Calculated properties

Calculations on the reaction NH3* → NH2* + H* on Ir(111) precovered with 1.9 (MeCp) per nm² (1.61 nm² cell) with harmonic transition-state theory on r2SCAN+rVV10//rev-vdW-DF2 (remark: the same calculation in rev-vdW-DF2 missed its lab check on clean surfaces' barriers) yield a log10 of the forward rate constant in s⁻¹ (200 °C) of 3.2, a log10 of the forward rate constant in s⁻¹ (300 °C) of 4.9, a log10 of the forward rate constant in s⁻¹ (400 °C) of 6.0 and a log10 of the backward rate constant in s⁻¹ (300 °C, per site at unit coverages) of 5.7.
With ωB97M-V//ωB97X-D3(BJ), we obtain for the gas-phase dissociation PtMe(cod) → Pt(cod) + CH3 (cod: 1,5-cyclooctadiene) (remark: not checked against measurements) a bond dissociation energy at 0 K of 2.74 eV.
Calculations on the band of the antisymmetric deformation of CH3 bonded to N (the higher in wavenumber of 2 such; one mode per cell) at the reacting site after the step Si-H* + Hf(NEtMe)4 → Si-NEtMe* + HfH(NEtMe)3 on Si(100)-(2×1) with the dangling bond of each dimer atom saturated by H (cell area 1.2 nm²) with r2SCAN+rVV10 (remark: the product may have lower forms) yield a harmonic wavenumber of 1502 cm-1 and a harmonic wavenumber with D in place of H of 1077 cm-1.
With harmonic transition-state theory on RPBE//rev-vdW-DF2, we obtain for the surface reaction NH₂N_ads → NH₂_ads + N_ads on single-crystal Rh(211) a log10 of the forward rate constant in s⁻¹ (200 °C) of 6.0, a log10 of the forward rate constant in s⁻¹ (300 °C) of 7.1, a log10 of the forward rate constant in s⁻¹ (400 °C) of 7.8 and a log10 of the backward rate constant in s⁻¹ (300 °C, per site at unit coverages) of -6.1.
With transition-state theory on rev-vdW-DF2//r2SCAN+rVV10 (no better than guessing on published processes), we obtain for the initial uptake of MoCl5 after the inhibitor trimethylamine (100 Pa; a full layer wherever it stays) on bare W(110) versus amorphous Si3N4 with 4.3 NH2 and 4.3 NH per nm² (precursor at 10 Pa) (remark: this method missed its lab check on sticking probabilities; first steps on ideal surfaces, not a film's selectivity; one patch of a glass that a learned potential made; the limits are for a further step that takes 1 s or no time; the slab has a lower form; this approach missed its lab check on selectivity; uptake on Si3N4 may be too high; uptake on W(110) is rough) a lower limit of log10 of the uptake rate on W(110) over that on Si3N4 (550 °C) of 0.4 and a upper limit of log10 of the uptake rate on W(110) over that on Si3N4 (550 °C) of 1.4.
Calculations on the F_O–In_Sn complex in rutile tin(IV) oxide (P4₂/mnm) (net charge 0 e) with r²SCAN yield a Bader charge of O (mean over 3 atoms 3.2 Å from the defect's centre) of -1.29 e, a Bader charge of O (mean over 2 atoms 3.8 Å from the defect's centre) of -1.28 e, a Bader charge of O (one atom 4.0 Å from the defect's centre) of -1.28 e and a Bader charge of Sn (one atom 4.1 Å from the defect's centre) of 2.58 e.
Calculations on the point defect Feᵢ in FeSi-type ruthenium monosilicide (P2₁3) with HSE06 (remark: an unsure finite-size correction; a lower state may be missing; spin-orbit coupling matters here, and is left out; less sure for a partly filled d or f shell; this method missed its lab check) yield a transition level above valence band (+1/0) of 0.32 eV, a transition level below conduction band (+1/0) of 0.43 eV, a transition level above valence band (0/-1) of 0.58 eV and a transition level below conduction band (0/-1) of 0.17 eV.
Calculations on a T-phase (P42/nmc) ZrO₂ (001) film with 6 layers of metal ions and vacuum on both sides (indexed to lattice parameters 3.6, 3.6 and 5.2 Å, both faces N-substituted, each with 1 × (2 N for 3 O) per 26 Å² cell) with r2SCAN+rVV10 (remark: not checked against measurements; it may have no barrier to the lower form; only metastable) yield a mean bond length of N bound to 4 cations (at the surface) of 2.15 Å, a mean Bader charge of N bound to 4 cations (at the surface) of -1.66 e, a mean bond length of O bound to 2 cations (at the surface) of 2.02 Å, a mean Bader charge of O bound to 2 cations (at the surface) of -1.31 e, a mean bond length of O bound to 4 cations (at the surface) of 2.23 Å and a mean Bader charge of O bound to 4 cations (at the surface) of -1.36 e.
With optB88-vdW//rev-vdW-DF2, we obtain for the step Ru(C₂H₅)Cl₃* + H* → RuCl₃* + C₂H₆* on RuAl(100) with Al termination (remark: this method puts whole depositions too far uphill; a bond is so stretched that an adsorbate may be little more than its pieces) a reaction energy (each species adsorbed separately) of 0.34 eV.
Calculations on the third transition state in the aqueous cleavage of the Sn-O bond of Sn(OH)3-OSi(OH)3 (a cluster model of a silicate of Sn) by HCl (3 further explicit waters, etchant at 1 mol/L, its parts already together, a path on which the metal first binds the new group; at this point: Sn-O breaks) with ωB97M-V/SMD//B3LYP-D4 yield a Sn-O Wiberg bond order (bond to the leaving group) of 0.05, an intrinsic atomic orbital charge on the central Sn of 1.84 e and an intrinsic atomic orbital charge on the leaving O of -0.90 e.
With B2GP-PLYP-D3(BJ)//ωB97X-D3(BJ), we obtain for the gas-phase dissociation SiCl2Br → SiCl2 + Br (remark: not checked against measurements) a bond dissociation energy at 0 K of 2.17 eV.
With ωB97X-D3(BJ), we obtain for gaseous GaF2Cl⁻ (doublet, anion of: chlorodifluorogallium) a harmonic wavenumber (mode 1 of 6 in ascending order) of 135 cm-1, a harmonic wavenumber (mode 2 of 6 in ascending order) of 167 cm-1, a harmonic wavenumber (mode 3 of 6 in ascending order) of 206 cm-1, a harmonic wavenumber (mode 4 of 6 in ascending order) of 322 cm-1, a harmonic wavenumber (mode 5 of 6 in ascending order) of 562 cm-1 and a harmonic wavenumber (mode 6 of 6 in ascending order) of 568 cm-1.